oP10-FeB4, (101) slab
functional: r2SCAN+rVV10
specific surface energy: 2.12 J/m^2

Rh5Ge3 (space group Pbam), (010) surface
functional: r2SCAN
specific surface energy: 1.74 J/m^2

Ge2N3H (space group #36), (010) slab
functional: r2SCAN
specific surface energy: 1.51 J/m^2

Ba16Zr12Ti3GeO48 (space group #225), (001) slab
functional: r2SCAN
specific surface energy: 1.14 J/m^2

Mg2ZnBN3 (space group P63/mmc), (20-21) surface
functional: r2SCAN
remark: may be polar
specific surface energy: 1.38 J/m^2

La2Pt3Ge (space group Pmm2), (111) surface
functional: r2SCAN
specific surface energy: 0.95 J/m^2

TiIn (space group #123), (201) slab
functional: r2SCAN
specific surface energy: 1.44 J/m^2

B33 ZrNi, (010) slab, no spin
functional: r2SCAN
specific surface energy: 1.65 J/m^2

La16IrSi11 (space group P-4), (121) surface
functional: r2SCAN
specific surface energy: 0.97 J/m^2

Ag2MgGeS4 (space group #82), (211) slab
functional: r2SCAN
specific surface energy: 0.50 J/m^2

YZrNi2 (space group #11), (11-2) slab, no spin
functional: r2SCAN
specific surface energy: 1.53 J/m^2

Zr5C4 (space group #2), (100) slab
functional: r2SCAN
specific surface energy: 1.82 J/m^2

Mg3Pt (space group P63cm), (11-21) surface
functional: r2SCAN
specific surface energy: 1.04 J/m^2

Ba17GaCr12S36 (space group #1), (2-10) slab
functional: r2SCAN
specific surface energy: 0.57 J/m^2

normal spinel MgAl2O4, (100) slab
functional: r2SCAN+rVV10
remark: may be polar
specific surface energy: 2.65 J/m^2
lab value: MgAl2O4 (spinel, Fd-3m): mean surface energy = 1.8 J/m² (surface enthalpy, average over faces, derived indirectly, oxide melt solution calorimetry)

Tb2Ir2Cu (space group Immm), (011) surface
functional: r2SCAN
specific surface energy: 1.56 J/m^2